Task: estimate the r2SCAN result for a Zn atom (neighbours O at 1.96, 1.98 and 2.06 Å; H at 1.67 Å; nearest metal In at 2.92 Å; 1.67 Å from the defect) at interstitial H (charge -1; as H on metal; nearest metals Zn at 1.7 Å, In at 1.8 Å, Ga at 2.8 Å, In at 3.2 Å and Zn at 3.2 Å) in amorphous In-Ga-Zn-O (In:Ga:Zn = 1:3:2) (remark: such values missed their lab check; a learned potential made the glass; the structure isn't a minimum in HSE06; usually not the lowest form at this charge).
Answer: quadrupole coupling C_Q of ⁶⁷Zn 19.6 MHz and field-gradient asymmetry η 0.31

Q: What does HISS give for hydrogen at an interstitial site near the junction of orthorhombic-phase Hf0.5Zr0.5O2(100) and amorphous SiO2 (4.1 Å into the orthorhombic Hf0.5Zr0.5O2 from interface 2, bonded to 1 O at charge +1, bonded to 1 Hf + 2 Zr at charge -1, Fermi level at the VBM of orthorhombic Hf0.5Zr0.5O2, against H2 molecules) (remark: one site in one model; not checked against measurements)?
A: The formation energy (charge -1) is 5.85 eV.

Q: What does PBE0-D3(BJ) give for gaseous Mo(nPr)Cl5?
A: The dipole moment is 4.69 D, the HOMO energy is -7.70 eV, the calculated HOMO-LUMO gap is 2.79 eV, the zero-point energy is 264.9 kJ/mol, the standard entropy at 298 K is 485 J/(mol K) and the harmonic wavenumber of the strongest infrared band is 395 cm-1.

Q: What does r2SCAN give for zinc blende GaN doped with 16.7% Dy on the cation sites (zero external stress, random alloy modelled by one Ga40Dy8N48 SQS) (remark: not checked against measurements)?
A: The energy relative to the wurtzite phase is 45.0 meV per formula unit.

Task: estimate the r2SCAN result for (Zn, Hf)-codoped w-AlN with Zn on 16.7% and Hf on 16.7% of cation sites ((0001) film, ε_xx = ε_yy = 0%, single SQS cell (Al32Zn8Hf8N48)) (remark: the same calculation in r2SCAN+rVV10 missed its lab check).
Answer: electromechanical coupling kt² 11.9 %

Q: What does PBEsol ΔSCF on r2SCAN+rVV10 geometries give for a surface W atom (bonded to H and 10 W, and to N and C of the adsorbate; 0.2 Å above the adsorbate-free surface's top heavy atom; one of 2 alike) beside reacted Ti(NMe2)4 (split into C8H23N4Ti (on W) and H (on W)) on pristine W(110) (adsorption density 0.88 nm⁻²) (remark: its lab check passed, but had no case like this; other products may be lower)?
A: The core-level W 4f7/2 binding energy (from the Fermi level, calibrated to one measured line) is 31.51 eV and the core-level W 4f7/2 binding-energy shift (relative to the substrate's own line) is 0.12 eV.

Q: What does r2SCAN+rVV10 give for one Ag atom on a free-standing 1H-WS2 sheet with a WS3 vacancy complex cut from the top side, three S neighbours of the missing W being absent (remark: this method missed its lab check)?
A: The binding energy (at its deepest site, against the free atom, positive if bound) is 2.58 eV, the energy relative to the free atom (at the transition state for passing through) is -2.16 eV, the energy relative to bulk Ag (at its deepest site) is 0.58 eV, the energy relative to bulk Ag (at the transition state for passing through) is 1.01 eV, the energy relative to an adatom on the pristine sheet (at its deepest site) is -1.88 eV and the energy relative to an adatom on the pristine sheet (at the transition state for passing through) is -1.45 eV.

Task: estimate the r2SCAN molecular dynamics result for the Al primary knock-on atom (PKA) in aluminium nitride (P63mc) (wurtzite phase, PKA bonded to 4 N, 192 atoms, T = 0 K, launched ~3° off [11-20] and 33° off the vector to a bonded neighbor, aimed to miss the Al atom 3.1 Å ahead by 0.2 Å) (remark: not checked against measurements).
Answer: threshold displacement energy (for any lasting damage) 59.0 eV and threshold displacement energy (for a Frenkel pair, not necessarily of the struck atom) 59.0 eV

Q: What does r2SCAN on HSE06 geometries give for a vacancy of C next to interstitial H in 4H-SiC (P63mc) (4H polytype, charge 0, spin 1/2, on the quasi-cubic site of C, about Cs symmetry, nucleus: Si with 1 H at 1.75 Å and 3 C at 1.87 to 1.90 Å, with the most spin)?
A: The net spin on the atom (in its Voronoi cell) is 0.273 electrons.

Q: What does r2SCAN+rVV10 give for the reaction Si-O + HF → Si-F + H-O of one molecule with one Si-O bond in amorphous phase of Zn2SiO4 (at one 1.64 Å bond picked for a low transition state, with the attacked Si bonded to 4 O, and the leaving O to 1 Si and 2 Zn at angles of 108° and 125° to the bond, at the transition state) (remark: a learned potential made the glass; other bonds change too; a higher saddle may lie on the way)?
A: The Bader charge of the attacked Si is 3.23 e, the Bader charge of the leaving O is -1.40 e, the Bader charge of the molecule's F is -0.84 e and the Bader charge of the transferred H is 0.66 e.

Q: What does harmonic transition-state theory on RPBE//rev-vdW-DF2 give for the surface step SiClOC(CH3)(CHC(CH3)(O))* → SiOC(CH3)(CHC(CH3)(O))* + Cl* on the Co/Si-terminated CoSi(100) surface (remark: a lower path, on which other bonds change too, may exist)?
A: The log10 of the forward rate constant in s⁻¹ (200 °C) is 7.5, the log10 of the forward rate constant in s⁻¹ (300 °C) is 8.5, the log10 of the forward rate constant in s⁻¹ (400 °C) is 9.2 and the log10 of the backward rate constant in s⁻¹ (300 °C, per site at unit coverages) is 8.8.

Q: What does r2SCAN give for Cl on O's site in amorphous InGaZnO4 (cooled at 3 K/ps) (charge +1, as a chloride ion, with Cl bonded to Ga at 2.48 Å, Ga at 2.49 Å, Ga at 2.63 Å, Zn at 2.64 Å) (remark: a learned potential made the glass)?
A: The highest harmonic wavenumber of the defect's atoms, with the host held is 272 cm-1 and the Bader charge of that Cl is -0.68 e.

Q: What does HSE06-D3(BJ) on r2SCAN+rVV10 geometries give for a single Ne atom on a pristine freestanding 1H-MoSe2 monolayer (permeation TS)?
A: The calculated gap between the filled and empty levels at Γ (in a periodic sheet of 81 atoms) is 1.31 eV.

Q: What does TASK on r2SCAN geometries give for germanium (space group Fd-3m) substitutionally doped with bismuth to 2.0×10²⁰ atoms/cm³ (0.463 atomic percent) (neutral dopants on a regular lattice, r2SCAN cell of the dopant-free crystal, SOC off, L valley used for the CBM) (remark: the same calculation in HSE06 missed its lab check; the band edge that is followed isn't the host's outermost in this method)?
A: The calculated change in the band gap (undoped host with as many electrons in jellium) is -0.004 eV.

Q: What does binary-encounter-Bethe (BEB) theory on Hartree-Fock orbitals with an ωB97M-V threshold give for gaseous ZnEtF (name: ethylfluorozinc) (remark: not checked against measurements)?
A: The total electron-impact ionization cross section at 100 eV is 8.82 Å², the total electron-impact ionization cross section at 200 eV is 7.61 Å², the total electron-impact ionization cross section at 500 eV is 4.92 Å² and the total electron-impact ionization cross section at 1000 eV is 3.14 Å².

Q: What does r2SCAN give for an In atom (bonded to 4 O; to 5 O without the defect; 2.91 Å from the defect) at an O vacancy (charge 0; the missing O was bonded to 3 In and 1 Zn; nearest metals In at 1.8 Å, Zn at 1.8 Å, In at 2.2 Å, In at 2.9 Å and Zn at 3.7 Å) in amorphous In-Ga-Zn-O (In:Ga:Zn = 1:1:2) (remark: such values missed their lab check, which had only other elements; a learned potential made the glass)?
A: The quadrupole coupling C_Q of ¹¹⁵In is -393 MHz and the field-gradient asymmetry η is 0.62.